a free-standing (011) film of 8 cation layers cut from polar orthorhombic (Pca21) ZrO2 (polar axis c, with 1 × (O replaced by NH) on each face per 38 Å² cell, faces named by its polarization as cut) was studied in HSE06 on r2SCAN+rVV10 geometries (remark: not checked against measurements), where its energy of the crystal that it was cut from relative to the bulk monoclinic (P21/c) phase equals 62.7 meV per cation.
Mg-decorated Σ5 (210)[001] symmetric tilt GB in face-centred cubic Rh (occupying Rh lattice sites, 3.1 solutes per nm²) was studied in r2SCAN + Landauer transport (remark: this method missed its lab check on pure metals' clean boundaries; may not be converged), where its specific resistance added to the clean boundary's equals 0.156 fΩ m², its specific resistance equals 0.465 fΩ m², its mean electron reflection probability equals 52.3 % and its Landauer conductance per area equals 1.125 ×10¹⁵ S/m².
Within harmonic transition-state theory on rev-vdW-DF2, the reaction TiCpCl3* + Al* → TiCpCl2* + AlCl* on Al-terminated Al3Ti(110) (remark: this method missed its lab check on barriers; a lower path, on which other bonds change too, may exist; a lower minimum lies just before the saddle) is found to have a log10 of the forward rate constant in s⁻¹ (200 °C, per site at unit coverages) of 7.3, a log10 of the forward rate constant in s⁻¹ (300 °C, per site at unit coverages) of 8.1 and a log10 of the forward rate constant in s⁻¹ (400 °C, per site at unit coverages) of 8.7.
vacancy-compensated Y-doped ZrO2 (monoclinic, P21/c) with 6.25% Y on cation sites and 1.56% vacancies on O sites (+1% biaxial strain relative to the polar phase's (111) plane, lowest-energy orientation for this phase, one Zr30Y2O63 SQS cell) was studied in r2SCAN+rVV10, where its volume per cation site equals 33.88 Å³ and its mean in-plane stress (positive if tensile) equals -5.0 GPa.
Within DFT-r2SCAN, aluminum- and gadolinium-doped Pca2_1 Hf0.5Zr0.5O2 with the two dopants on 6.25% and 6.25% of the cation sites respectively and 3.12% of the O sites vacant for charge compensation (mechanically free, single Hf14Zr14Al2Gd2O62 SQS, monodomain, long axis as 1, polarization as 3, sign of P taken from the fluorite reference) (remark: not checked against measurements) is found to have an elastic constant C44 of 56 GPa, an elastic constant C55 of 52 GPa and an elastic constant C66 of 86 GPa.
Within r2SCAN+rVV10 on rescaled rev-vdW-DF2 geometries, atomic fluorine occupying a subsurface interstice of nickel/silicon-terminated NiSi(111) (axes b < a < c, the most weakly bound atom of an adsorbed layer of 10.4 F atoms/nm² (8 per cell), with the others left on the surface, most stable site up to 2.15 Å deep) (remark: the same calculation in rev-vdW-DF2 missed its lab check on pure metals; metastable, as a structure with another adatom moved lies lower; reference state: metastable, as a structure with a displaced host atom lies lower) is found to have an energy relative to F on the surface of 3.27 eV.
Within rev-vdW-DF2, the surface reaction CH3C(O)CHC(CH2)O* + O* ⟶ CH2C(O)CHC(CH2)O* + OH* on the Co(0001) slab (remark: the barrier may be too low, as DFT didn't follow the whole path) is found to have a C-H distance in the transition state (breaking bond) of 1.61 Å, a H-O distance in the transition state (forming bond) of 1.09 Å, a magnitude of the transition state's imaginary frequency (rigid slab) of 241 cm-1, a net Bader charge on the adsorbate in the transition state of -1.96 e and a zero-point correction to the forward barrier of -0.10 eV.
the dissociation of SiBr2I* into SiBrI* and Br* on Si-terminated hexagonal MoSi2(10-11) was studied in optB88-vdW//rev-vdW-DF2 (remark: not checked against measurements; the surface itself rearranges), where its reaction energy (each species adsorbed separately) equals -0.79 eV.
A Zn atom (neighbours O at 1.91, 1.96, 1.98 and 2.01 Å; nearest metal Zn at 2.86 Å; 3.26 Å from the defect) at interstitial H (charge 0; as H on metal; nearest metals Ga at 1.8 Å, Ga at 2.5 Å, Zn at 2.7 Å, Zn at 3.1 Å and Zn at 3.3 Å) in amorphous In-Ga-Zn oxide (In:Ga:Zn = 1:3:6) was studied in HSE06 on r2SCAN geometries (remark: a learned potential made the glass; the isotropic part lacks core polarization; this form is never the stable one in HSE06), where its isotropic ⁶⁷Zn hyperfine coupling equals -6.4 MHz, its principal ⁶⁷Zn hyperfine value (smallest in size) equals -5.7 MHz, its principal ⁶⁷Zn hyperfine value (middle in size) equals -6.4 MHz and its principal ⁶⁷Zn hyperfine value (largest in size) equals -7.1 MHz.
Within HSE06 on r2SCAN+rVV10 geometries, monoclinic (P21/c) HfO2 where La and Ce occupy 6.25% and 3.12% of the cation sites and compensating vacancies occupy 1.56% of the O sites (fully relaxed, single Hf29La2CeO63 SQS) (remark: not checked against measurements) is found to have an energy relative to the polar Pca21 phase of -35.6 meV per formula unit.
The reaction [C6H6N]* + Ru(tmm)(CO)3 → [C6H6N]Ru(tmm)(CO)2* + CO (Ru(tmm)(CO)3 = tricarbonyl(trimethylenemethane)ruthenium) at a full inhibitor layer of aniline (bound by aniline → C6H6N* + H*; 1.4 per nm²) on dehydrated surface of amorphous SiO2 bearing strained, exposed Si centers and 1.4 free OH groups per square nanometer (1.45 nm² supercell) was studied in ωB97M-V//r2SCAN+rVV10 (remark: not checked against measurements; one patch of a glass that a learned potential made; the slab has a lower form), where its reaction energy (from the separated reactants to the adsorbed products) equals 0.43 eV and its reaction energy (from the separated reactants to the separated products) equals 0.65 eV.
HCN adsorbed on the Al/Ir-terminated IrAl(110) surface was studied in optB88-vdW//rev-vdW-DF2 (remark: the same calculation in rev-vdW-DF2 missed its lab check), where its adsorption energy (negative if bound) equals -1.08 eV and its formation energy (against CH4(g), NH3(g) and H2(g)) equals 2.01 eV.